Computed values

Task: estimate the HSE06 hybrid DFT result for the complex formed by F at the O position and interstitial H in α-Al2O3 (net magnetization 0 μB (q = +2), 1 μB (q = +1), metastable geometry for q = +2) (remark: one charge is never the lowest (negative U); the pair isn't bound at some charges).
Answer: total mass-weighted distortion ΔQ (+2/+1) 2.32 amu^½ Å and maximum atomic displacement between charge states +2 and +1 0.99 Å

Task: estimate the PBEsol ΔSCF on r2SCAN+rVV10 geometries result for a C atom (in C5H2F6O2; bonded to 2 C and O) of reacted hexafluoroacetylacetone (enol) (turned into C5H3F6O3 (with OH from the slab, on Ge)) on Ge(100)(2×1) with 0.5 ML OH and 0.5 ML H paired on each dimer, with OH confined to one side of the row (adsorbed at a surface density of 0.78 × 10¹⁴ per cm²) (remark: its lab check passed, but had no case like this; other products may be lower; less sure, as electrons probably drifted into a level that the hole pulls down).
Answer: BE(C 1s) relative to E_vac of the surface prior to adsorption (single-line experimental calibration) 291.71 eV

Task: estimate the RPBE//rev-vdW-DF2 result for the reaction HfF4(g) + 5 SiHCl3(g) → HfSi(s) + 4 SiCl3F(g) + H2(g) + 3 HCl(g) (remark: this method missed its lab check, putting depositions too far uphill).
Answer: reaction energy without zero-point or thermal corrections 2.72 eV, Gibbs reaction energy at 200 °C, all gases at 1 bar each 1.76 eV, Gibbs reaction energy at 300 °C, all gases at 1 bar each 1.57 eV and Gibbs reaction energy at 400 °C, all gases at 1 bar each 1.38 eV

Task: estimate the TASK on r2SCAN geometries result for α-Ga2O3 (R-3c) with Ge/(Ge+Ga) = 6.25% (2.6×10²¹ cm⁻³) (neutral dopants on a regular lattice, r2SCAN cell of the dopant-free crystal, SOC off) (remark: not checked against measurements).
Answer: Fermi level relative to the conduction band minimum of the undoped host at the same electron concentration with a jellium background 1.740 eV

Task: estimate the DFT (PBEsol) result for the substitutionally S-doped Σ9 (221)[1-10] symmetric tilt boundary in fcc Cu (0 K tensile test normal to the grain boundary with no lateral cell relaxation, one S atom for every 0.39 nm² of boundary, 80-site bicrystal model measuring 5.1 Å in its narrowest direction with a boundary every 12 Å) (remark: not checked against measurements).
Answer: change in ideal tensile strength relative to the clean grain boundary -19.3 %

Q: What does PBEsol on r2SCAN+rVV10 geometries give for a shorted capacitor of polar (Pca21) Hf0.5Zr0.5O2 (001) between Si-ended CoSi2(001) electrodes (8 cation planes thick, ordered alloy, fluorite-type CoSi2 strained to fit the film, abrupt single-domain model, polarization counted from cubic fluorite, with 1/2 O removed and 1/2 N added for each outermost cation at its top interface, polarized away from the top interface) (remark: the same calculation in HSE06 missed its lab check; the electrode is strained by up to 5.1%)?
A: The electron barrier Φ_e at the interface with negative bound polarization charge is 1.28 eV, the electron Schottky barrier height with polarization pointing toward the interface is 1.30 eV, the Φ_p (P pointing away from the interface) is 2.73 eV and the Schottky barrier for holes Φ_Bp (P toward the contact) is 2.71 eV.

Task: estimate the r2SCAN meta-GGA result for the complex formed by W at the Hf position and a vacant Hf site in m-HfO2 (total spin moment of 0 μB in the -2 charge state and 1 μB in the -3 charge state) (remark: such energies were too low in their lab check).
Answer: vertical photoluminescence energy for electron capture at charge -2 0.41 eV and vertical defect-to-conduction-band transition energy, initial charge -3 2.18 eV

Task: estimate the r2SCAN ΔSCF on r2SCAN+rVV10 geometries result for a Cl atom (bonded to 2 Zr of the surface) of reacted GeCl4 (split into Cl3Ge (on O and Zr) and Cl (on Zr)) on ZrO2(-111) (monoclinic, clean surface) (adsorbed at a surface density of 0.75 × 10¹⁴ per cm²) (remark: not checked against measurements; other products may be lower).
Answer: Cl 2p3/2 core-level shift (CLS) from the line of Cl bound to Ge in gas-phase GeCl4 -3.23 eV, Cl 2p3/2 CLS in the initial-state approximation, relative to Cl bonded to Ge in isolated GeCl4 molecules -1.70 eV and core-hole screening part of the Cl 2p3/2 CLS relative to Cl bonded to Ge in an isolated GeCl4 molecule -1.53 eV

Q: What does harmonic transition-state theory on RPBE//rev-vdW-DF2 give for the reaction HCHO* → CH2* + O* on Ru(0001) precovered with 1.9 (Cp) per nm² (1.59 nm² cell) (remark: any barrier to entering the layer is left out)?
A: The log₁₀ of the reaction probability per gas-surface collision at 300 °C, without blocking by the layer is -7.4.

Q: What does r2SCAN meta-GGA give for InGaZnO4:Y (R3m) at a doping concentration of 7.7×10²⁰ cm⁻³ (6.25% of Zn replaced) (Ga and Zn ordered into separate layers, periodic impurities in the neutral charge state, lattice vectors from r2SCAN before doping, SOC off) (remark: not checked against measurements)?
A: The rms electron–impurity matrix element times supercell volume at momentum transfer 0.60 Å⁻¹, 1.09 eV from the band edge is 9 eV Å³.

Task: estimate the LAK on r2SCAN geometries result for an O atom (bonded to 3 In at 2.03 to 2.07 Å) in glassy In2O3 (no defects, quench #6) (remark: such values missed their lab check; a learned potential made the glass).
Answer: ¹⁷O quadrupole coupling constant (C_Q) 5.01 MHz

Q: What does HSE06 on r2SCAN geometries give for an In atom (bonded to 5 O; to 6 O without the defect; 2.23 Å from the defect) at an O vacancy (charge +2; the missing O was bonded to 3 In and 1 Zn; nearest metals In at 2.2 Å, In at 2.4 Å, Zn at 2.7 Å, In at 2.7 Å and Zn at 2.9 Å) in amorphous mixed oxide of indium, gallium and zinc in the atomic proportions 3:1:1 (remark: such values missed their lab check, which had only other elements; a learned potential made the glass)?
A: The ¹¹⁵In NMR quadrupolar coupling parameter C_Q is 231 MHz.

Q: What does r2SCAN meta-GGA give for the As-C pair (As on Si's site and C off-centre on a vacant Ni site) in NiSi (Pnma) (MnP type structure, 96-site supercell)?
A: The distance between the arsenic and carbon atoms in the most energetically favorable arrangement found is 3.09 Å.

Task: estimate the harmonic transition-state theory on r2SCAN+rVV10//rev-vdW-DF2 result for *HCOO → *CO2 + *H over Rh(100) (remark: the same calculation in rev-vdW-DF2 missed its lab check on barriers).
Answer: base-10 logarithm of the forward reaction rate constant in s⁻¹ at 200 °C 8.9, base-10 logarithm of the forward reaction rate constant in s⁻¹ at 300 °C 9.5, base-10 logarithm of the forward reaction rate constant in s⁻¹ at 400 °C 9.9 and log10 of the reverse rate constant in s⁻¹ at 300 °C, per site at unit coverages 7.1

Q: What does r2SCAN meta-GGA give for O-site F in amorphous In-Zn mixed oxide ([In]:[Zn] = 5:1) (3-fold O site, pre-defect distances 1.86/1.98 Å to Zn and 2.04 Å to In) (remark: a learned potential made the glass; not checked against measurements; one site in one model)?
A: The Fermi level, counted upwards from the conduction band minimum, at which the ion takes two electrons and parts into a neutral O vacancy and a distant ion (charge +1) is 0.50 eV.

Task: estimate the HISS result for Sb at the N position in wurtzite AlN (total spin moment of 1 μB in the +1 charge state and 0 μB in the 0 charge state) (remark: such values missed their lab check).
Answer: 0 K emission peak width (FWHM) for capture of a CBM electron by the +1 charge state 0.54 eV

Q: What does r2SCAN meta-GGA give for interstitial O in NbSi2 (P6222) (most stable site, O next to 2 Si) (remark: rough, from a coarse k-mesh)?
A: The trace of the relaxation volume tensor is 7.8 Å3.

Task: estimate the DD-RSH-CAM result for Sc at the Mg position in tetragonal ordered Mg0.5Zn0.5Se (P-4m2, tetragonal) (ordered phase of the alloy).
Answer: Sc–Se nearest-neighbour bond length for charge +1 2.56 Å, Sc off-site displacement, q = +1 0.01 Å, Sc–Se nearest-neighbour bond length for charge 0 2.63 Å and Sc off-site displacement, q = 0 0.01 Å

Task: estimate the HSE06 hybrid DFT result for interstitial W in zinc-blende GaAs (F-43m) (charge +2, spin 1, about C3v symmetry, nucleus: As with 4 Ga at 2.50 to 2.53 Å and 1 W at 2.78 Å, 2.78 Å from the atom with the most spin, mean of 3 alike) (remark: the isotropic part lacks core polarization; in a test radical the isotropic part was over 25% off the all-electron value).
Answer: isotropic part of the ⁷⁵As hyperfine interaction 2.54 MHz and ⁷⁵As dipolar hyperfine coupling A_dip (A∥ = A_iso + 2A_dip) 17.2 MHz

Task: estimate the rev-vdW-DF2//r2SCAN+rVV10 result for the reaction O-AlMe2* + H2 → O-AlHMe* + CH4 (co-reactant's ligand exchange; following O-H* + AlMe3 → O-AlMe2* + CH4; the grafted Al is bonded to one O and one OH of the surface) on α-cristobalite SiO2(101) with a single-silanol density of 4.9 nm⁻² (simulation cell of area 1.63 nm²) (remark: not checked against measurements).
Answer: initial-state adsorption energy ΔE_ads (negative if energetically favourable) -0.08 eV, E_rxn (non-interacting reactants to non-interacting products) -0.17 eV, ΔE from infinitely separated reactants to infinitely separated products for the best of the sites tested -0.34 eV and relative energy of the adsorbed product state before desorption (separated reactants = 0) 0.30 eV

Q: What does HSE06 on r2SCAN+rVV10 geometries give for polar orthorhombic (Pca21) ZrO2 with La on 6.25% of the cation sites and compensating vacancies on 1.56% of the O sites ((111) film biaxially strained by +1%, one Zr30La2O63 SQS, P reversal in 32 f.u., lowest path found, path unconstrained)?
A: The calculated band-gap energy (at the transition state) is 4.94 eV.

Q: What does HSE06 on r2SCAN geometries give for an O atom (bonded to 2 In and 1 Ga; 2.91 Å from the defect) at an O vacancy holding one H (charge +1; as H on metal; the missing O was bonded to 1 In and 2 Ga; nearest metals Ga at 1.9 Å, Ga at 1.9 Å, In at 2.4 Å, In at 3.4 Å and Ga at 3.5 Å) in amorphous In-Ga oxide (In:Ga = 1:1) (remark: such values missed their lab check; a learned potential made the glass)?
A: The ¹⁷O quadrupole coupling constant (C_Q) is 5.66 MHz.

Task: estimate the r2SCAN+rVV10 on r2SCAN geometries result for one impact of a neutral 50 eV Ar atom on bare (100)-oriented TiN surface (0° incidence, targeted 0.1 Å from the highest atom, which is N, passing 0.10 Å from N level with the top and 0.10 Å from Ti 2.2 Å under the top, 0 K slab, when the force on the projectile peaks) (remark: not checked against measurements; one trajectory, not a mean).
Answer: system potential energy measured from that of the unperturbed target and the free projectile 20.03 eV

Task: estimate the r2SCAN meta-GGA result for migration of the S interstitial in tetragonal TiAl3 (I4/mmm, tetragonal) (transition state (highest barrier) for (001) in-plane diffusion, S surrounded by 5 Al and 2 Ti, host Al off its lattice positions) (remark: rough, from a coarse k-mesh).
Answer: trace of the relaxation volume tensor 22.4 Å3

Q: What does HSE06 on r2SCAN geometries give for InAlP2 (space group P-4m2) with 12.5% of the In atoms replaced by Si (1.4×10²¹ cm⁻³) (ordered alloy, periodic dopants in charge state q = 0, undoped lattice parameters from r2SCAN, w/o SOC) (remark: not checked against measurements)?
A: The band velocity renormalization v/v_undoped at the Fermi surface (corrected for Brillouin-zone folding) is 1.01, the unfolded-band spectral weight at k_F is 84 %, the site-projected band weight on Si (Fermi surface) is 8.4 % and the fraction of the band on the replaced host atom prior to doping, at the Fermi surface is 5.5 %.

Q: What does r2SCAN ΔSCF on r2SCAN+rVV10 geometries give for a surface Zn atom (bonded to 3 O, and to C of the adsorbate; 0.3 Å above the adsorbate-free surface's top heavy atom) beside the adsorbed product of the step AlMe2(OiPr) → AlMe(OiPr)* + Me* on bare w-ZnO(10-10) (adsorbed at a surface density of 0.75 × 10¹⁴ per cm²) (remark: its lab check passed, but had no case like this; its calibration, in a metal, may not carry over; the product may have lower forms)?
A: The BE(Zn 2p3/2) relative to E_vac of the surface prior to adsorption (single-line experimental calibration) is 1026.02 eV.

Q: What does r2SCAN meta-GGA give for an O atom (bonded to 3 Ga; 2.32 Å from the defect) at an O vacancy holding two H (charge 0; as two H on metals; the missing O was bonded to 2 Ga and 1 Zn; nearest metals Zn at 1.7 Å, Ga at 2.3 Å, Ga at 2.3 Å, Zn at 3.4 Å and Ga at 3.4 Å) in amorphous GaZnO_x (Ga/Zn = 1/2) (remark: not checked against measurements; a learned potential made the glass; with the core hole its sign may differ)?
A: The initial-state contribution to the O 1s binding energy shift from the average over O atoms in the defect-free film is 0.28 eV and the initial-state O 1s core-level binding energy shift relative to the same atom in the defect-free structure is 0.12 eV.

Q: What does ωB97M-V/SMD//B3LYP-D4 give for the aqueous cleavage of the In-O bond of In(OH)2(H2O)-OZn(OH)(H2O)2 (a cluster model of an oxide of In, Ga, Zn or Sn, such as IGZO or ITO) by water (3 extra explicit H2O, pure water, hydrolysis reaction) (remark: this method missed its lab check; the metal has fewer neighbors than in many solids, so may react far more easily than its film; the metal may hold too few waters; ωB97M-V's barriers on metals are below measured ones; forms with a further bridge, which can be much lower, were left out)?
A: The electronic part (gas phase) of the Gibbs activation barrier at 25 °C is 126.5 kJ mol⁻¹, the continuum solvation correction ΔΔG_solv to the free-energy barrier at 25 °C is -88.4 kJ mol⁻¹, the zero-point correction to the Gibbs free energy barrier at 25 °C is -7.0 kJ mol⁻¹, the thermal enthalpy term in the activation free energy at 25 °C is 0.4 kJ mol⁻¹ and the −TΔ‡S (25 °C) is 0.0 kJ mol⁻¹.

Task: estimate the ωB97M-V/SMD//B3LYP-D4 result for aqueous-phase Si–O bond scission in the SiO2 cluster model Si(OSiH3)3-OH by HO2⁻ without O–O cleavage in the anion (with 3 extra explicit water molecules and 1 M etchant, via an associative route other than the lowest route identified) (remark: this method missed its lab check).
Answer: Gibbs energy of activation at 25 °C taken as the largest increase from the reactants or any preceding minimum 74.4 kJ mol⁻¹

Q: What does r2SCAN+rVV10 give for the etch step (*Ge)2(*GeH)Si(OH) + H2O(g) + H2O(g) → (*Ge)2Si(OH)2 + *GeH2 + H2O(g) (H2O breaking the Si-Ge dimer bond, with a second H2O as the proton's relay) on OH/H-terminated Si0.5Ge0.5(100) (OH on Si and H on Ge in each dimer, alternating sides of the row) (reacting Si: initial d(Si-O) = 1.66 Å, d(Si-Ge) = 2.39, 2.39, 2.46 Å, 2.46 Å bond broken, 1.22 nm² supercell) (remark: one random arrangement of the alloy)?
A: The newly formed Si–O bond distance in the product state is 1.64 Å and the newly formed Ge–H bond distance in the product state is 1.52 Å.

Q: What does r2SCAN+rVV10 give for the removal of one surface atom as GaF3(g) on restructured fluorinated β-phase Ga2O3(010) slab with bridging and terminal F, 0.7 O per square nanometre each swapped for 2 F (cell area 1.37 nm²) (remark: not checked against measurements; a rebuilt layer, which a real surface needn't reach; an upper bound)?
A: The E_rem, lowest value among the sites found, any ligands sourced from the surface is 4.44 eV.

Q: What does r2SCAN+rVV10 with HSE06 band edges give for interstitial B in 3R-MoS2 (R3m, rhombohedral) (remark: a lower state may be missing; a charge may not be stable)?
A: The lowest stable defect charge state is -2 e.